Simulation summary

At the rev-vdW-DF2 level, SiH4* dissociation to SiH3* + H* over Si-precovered, Si-terminated tetragonal WSi2(112) (7.2 adatoms/nm²) (1.24 nm² cell) (remark: not checked against measurements; the surface itself rearranges; an adsorbed state may be short-lived) shows an energy change of the surface reaction, each species adsorbed on its own of -0.81 eV. At the rev-vdW-DF2 level, HI* dissociation into H* and I* on O-precovered, Si-terminated tetragonal MoSi2(112) (14.5 O/nm²) (1.24 nm² cell) (remark: not checked against measurements; the surface itself rearranges; an adsorbed state may be short-lived; the layer rearranges into a lower form than its reference; the layer has a lower arrangement that the search missed; may include a further rebuilding of the surface) shows an energy change of the surface reaction, each species adsorbed on its own of -2.40 eV. At the r2SCAN+rVV10//rev-vdW-DF2 level, the reaction MoCl4* + SiH3* → MoCl3* + SiH3Cl* on Si-terminated Mo5Si3(110) (remark: this method puts whole depositions too far uphill; a bond is so stretched that an adsorbate may be little more than its pieces) shows an energy change of the surface reaction, each species adsorbed on its own of -0.57 eV. According to r2SCAN+rVV10, the reaction GeH4(g) + H* → GeH3* + H2(g) (exchange with a surface group; the molecule's H atom bonds to the surface group's H atom, and the rest of the molecule stays on the surface) at a surface N adatom on H-terminated AlN(0001)-(2×2) with N adatoms (1.00 nm² cell) (remark: not checked against measurements; other bonds change too; the product isn't quite the equation's) has a reaction energy from separated reactants to separated products of 2.35 eV and a product desorption energy of 0.09 eV. At the rev-vdW-DF2 on r2SCAN+rVV10 geometries level, the reaction C=C + HBr → C(Br)-CH of one molecule with one C=C bond in amorphous hydrogenated carbon (a-C:H) containing 36 at.% hydrogen (C96H54 model) (lowest found in a search over such bonds) (remark: the same calculation in r2SCAN+rVV10 missed its lab check on reaction energies; the glass is a bond-switching model) shows a ΔEr with respect to the isolated gas molecule and the empty glass host (exothermic if < 0) of -1.71 eV. At the rev-vdW-DF2 level, the reaction Hf(CH3O)(MeCp)2(CH3)* → Hf(CH3O)(MeCp)(CH3)* + (MeCp)* on Hf/N-terminated HfN(100) (remark: this method puts whole depositions too far uphill) shows an energy change of the surface reaction, each species adsorbed on its own of -0.88 eV. According to HSE06-D3(BJ)//r2SCAN+rVV10, the reaction O-H* + O-ZnEt* → (O)2Zn* + C2H6 (later ligand exchange; following O-H* + ZnEt2 → O-ZnEt* + C2H6; the grafted Zn is bonded to two O and one OH of the surface) on hydroxylated monoclinic HfO2(001), with 7.6 bridging OH per nm² (1.06 nm² cell) (remark: not checked against measurements) has a reaction energy ΔE with the products at infinite separation of 1.28 eV and a ΔE_rxn to the separated products at the best site found of 0.76 eV. According to optB88-vdW//rev-vdW-DF2, the elementary step AlI2(ads) + CuI(ads) → AlI3(ads) + Cu(ads) on θ-CuAl2(101) (Al/Cu termination) (remark: this method puts whole depositions too far uphill) has an energy change of the surface reaction, each species adsorbed on its own of -0.04 eV. According to RPBE//r2SCAN+rVV10, the etch step O3(g) → O (on 1 S) + O2 (near the surface, with no covalent bond to it) (O3 breaking its O-O bond) on monolayer WS2 (1.39 nm² cell) (remark: not checked against measurements; its electronic state is in doubt) has an energy of reaction, separated reactants to product of -1.54 eV. According to RPBE//rev-vdW-DF2, the reaction Al(CH2CHCH2)I2* → Al(CH2CHCH2)I* + I* on Al-terminated NiAl(100) (remark: this method puts whole depositions too far uphill) has an energy change of the surface reaction, each species adsorbed on its own of -0.22 eV. According to rev-vdW-DF2 on r2SCAN+rVV10 geometries, the reaction In-O + NH3 → In-NH2 + H-O of one molecule with one In-O bond in glassy In2O3 (at one 2.15 Å bond picked as typical, with the attacked In bonded to 5 O, and the leaving O to 4 In at angles of 99°, 102° and 107° to the bond) (remark: the same calculation in r2SCAN+rVV10 missed its lab check on reaction energies; a learned potential made the glass; other bonds change too; the search is unsure in glasses with a metal; the attacked bond doesn't fully break) has a ΔEr with respect to the isolated gas molecule and the empty glass host (exothermic if < 0) of 2.04 eV. According to r2SCAN+rVV10, the reaction Si-O + HCl → Si-Cl + H-O of one molecule with one Si-O bond in B/P co-doped amorphous silica (3 B and 2 P per 14 Si, Si28B6P4O75 supercell) (at one 1.61 Å bond picked as typical, with the attacked Si bonded to 4 O, and the leaving O to 2 Si at an angle of 147° to the bond) (remark: this method missed its lab check on reaction energies; the glass is a bond-switching model) has a ΔEr with respect to the isolated gas molecule and the empty glass host (exothermic if < 0) of 1.17 eV.